DFT results

r²SCAN predicts that Co2Pd2Pt5 (P-1) has an elastic tensor component C11 of 326 GPa, an elastic tensor component C12 of 170 GPa, an elastic tensor component C13 of 150 GPa, an elastic tensor component C22 of 333 GPa, an elastic tensor component C23 of 143 GPa and an elastic tensor component C33 of 360 GPa.
r2SCAN+U gives triclinic Bi17W3O34 (P1, no. 1) an elastic tensor component C44 of 36.4 GPa, an elastic tensor component C55 of 28.9 GPa, an elastic tensor component C66 of 26.4 GPa, an elastic tensor component C14 of 1.3 GPa, an elastic tensor component C15 of 2.5 GPa and an elastic tensor component C16 of -3.0 GPa.
r²SCAN predicts that orthorhombic Ca3Pd4P4 (Pmmm, no. 47) has an elastic tensor component C44 of 57.8 GPa, an elastic tensor component C55 of 40.8 GPa and an elastic tensor component C66 of 41.8 GPa.
r2SCAN+U gives Na4Mn2O5 (Fddd) an elastic tensor component C44 of 54.7 GPa, an elastic tensor component C55 of 59.4 GPa and an elastic tensor component C66 of 36.1 GPa.
r²SCAN gives fergusonite dysprosium niobate an elastic tensor component C44 of 58.6 GPa, an elastic tensor component C55 of 86.4 GPa, an elastic tensor component C66 of 56.7 GPa, an elastic tensor component C15 of 28.3 GPa, an elastic tensor component C25 of -2.4 GPa and an elastic tensor component C35 of -26.3 GPa.
r2SCAN+rVV10 gives monoclinic Bi4InS7 (Cm, no. 8) an elastic tensor component C11 of 67.3 GPa, an elastic tensor component C12 of 44.1 GPa, an elastic tensor component C13 of 30.3 GPa, an elastic tensor component C22 of 58.8 GPa, an elastic tensor component C23 of 30.0 GPa and an elastic tensor component C33 of 64.9 GPa.
r²SCAN gives tetragonal Y2CoNi3Ge4 (P-4m2, no. 115) an elastic tensor component C11 of 220 GPa, an elastic tensor component C12 of 60.1 GPa, an elastic tensor component C13 of 104 GPa, an elastic tensor component C33 of 202 GPa, an elastic tensor component C44 of 74.0 GPa and an elastic tensor component C66 of 50.9 GPa.
r2SCAN+U predicts that orthorhombic cobalt dioxide (Pnnm, no. 58) has an elastic tensor component C11 of 331 GPa, an elastic tensor component C12 of 201 GPa, an elastic tensor component C13 of 134 GPa, an elastic tensor component C22 of 467 GPa, an elastic tensor component C23 of 137 GPa and an elastic tensor component C33 of 508 GPa.
r²SCAN gives cubic Cd4Al6O12Se (I-43m, no. 217) an elastic tensor component C11 of 142 GPa, an elastic tensor component C12 of 90.4 GPa and an elastic tensor component C44 of 40.9 GPa.
r²SCAN predicts that monoclinic Ag3P11 (Cm, no. 8) has an elastic tensor component C11 of 158 GPa, an elastic tensor component C12 of 22.2 GPa, an elastic tensor component C13 of 34.2 GPa, an elastic tensor component C22 of 106 GPa, an elastic tensor component C23 of 39.1 GPa and an elastic tensor component C33 of 85.4 GPa.
r2SCAN+rVV10 gives tetragonal AgCuHgSnSe4 (I-4, no. 82) an elastic tensor component C11 of 67.9 GPa, an elastic tensor component C12 of 51.3 GPa, an elastic tensor component C13 of 51.6 GPa, an elastic tensor component C33 of 74.3 GPa, an elastic tensor component C44 of 19.9 GPa and an elastic tensor component C66 of 24.7 GPa.
r²SCAN gives monoclinic Y4CPSe2 (P2/m, no. 10) an elastic tensor component C44 of 74.4 GPa, an elastic tensor component C55 of 69.3 GPa, an elastic tensor component C66 of 67.7 GPa, an elastic tensor component C15 of -14.8 GPa, an elastic tensor component C25 of 18.5 GPa and an elastic tensor component C35 of -0.4 GPa.